DFT results

compound; symmetry; system; method; result
ordered Hg0.2Cd0.8S; R3m; Au incorporated on the Hg sublattice; r2SCAN, against HSE06's band edges; "donor depth below E_c 1.14 eV; defect acceptor level above the valence band edge 0.86 eV; ionisation energy of the defect's deepest level with respect to the closer band edge 0.65 eV"
Zn2TaN3; Cmc21; interstitial Cu; r2SCAN, against HSE06's band edges; "donor depth below E_c 0.32 eV; ionisation energy of the defect's deepest level with respect to the closer band edge 0.36 eV"
cubic SrTiO3; Pm-3m; V on Ti's site; r2SCAN, against HSE06's band edges; "donor depth below E_c 1.03 eV; defect acceptor level above the valence band edge 2.70 eV; ionisation energy of the defect's deepest level with respect to the closer band edge 1.03 eV"
SiO2; Cm; N on O's site; r2SCAN, against HSE06's band edges; "donor depth below E_c 6.27 eV; ionisation energy of the defect's deepest level with respect to the closer band edge 3.54 eV; defect acceptor level above the valence band edge 3.87 eV; classical carrier capture barrier ΔE_b 1.55 eV; E_peak of the acceptor emission 2.70 eV"